Computed values

HSE06 predicts that Zr3Au2Ga (P4/mmm) has a lowest ω_opt(Γ) (< 0 if imaginary) of 61.66 1/cm.
HSE06+D3 predicts that mercury oxide (P3221) has a lowest ω_opt(Γ) (< 0 if imaginary) of 35.52 1/cm.
PBEsol predicts that Ca2AuZn3 (R-3m) has a lowest ω_opt(Γ) (< 0 if imaginary) of 79.41 1/cm, a phonon resistivity ρph perpendicular to c at room temperature of 13.93 uOhm cm, a ρph(300 K) along c of 14.36 uOhm cm, a λe-ph of 0.407 and a mean free path le of conduction electrons at room temperature of 8.487 nm.
EAM (force field) gives Zr2Co2Ag (Immm) (on the lattice of Zr2Co2Cu) a lowest ω_opt(Γ) (< 0 if imaginary) of 42.53 1/cm.
PBEsol gives Mn4InAl (Cmmm) a lowest ω_opt(Γ) (< 0 if imaginary) of 159.9 1/cm.
r2SCAN gives RbLi2VO4 (I-42m) (on the lattice of KLi2VO4) a lowest ω_opt(Γ) (< 0 if imaginary) of 114.9 1/cm, an average ε∞ of 3.170, a zero-frequency electronic refractive index (directional average) of 1.780 and a ne − no of 0.047.
PBEsol predicts that Ag10InSn (C2/m) (-3% biaxial strain in the (001) plane) has a lowest ω_opt(Γ) (< 0 if imaginary) of 60.07 1/cm.
PET-OMat-S (machine-learned potential) predicts that BiAsO4 (Pbcn) has a lowest ω_opt(Γ) (< 0 if imaginary) of 33.02 1/cm.
HSE06 predicts that Li2InGaTe4 (I-4) has a lowest ω_opt(Γ) (< 0 if imaginary) of 49.11 1/cm.
PBEsol gives WMoSiN (Pmm2) a lowest ω_opt(Γ) (< 0 if imaginary) of 130.9 1/cm.
PBEsol predicts that Ca2CdO3 (Immm) has a lowest ω_opt(Γ) (< 0 if imaginary) of -195.7 1/cm.
PBEsol gives Zn2SnSiO6 (R3) (+3.6% biaxial strain in the (11-20) plane, other dimensions held) a lowest ω_opt(Γ) (< 0 if imaginary) of 81.24 1/cm, an average ε∞ of 4.875 and a zero-frequency electronic refractive index (directional average) of 2.208.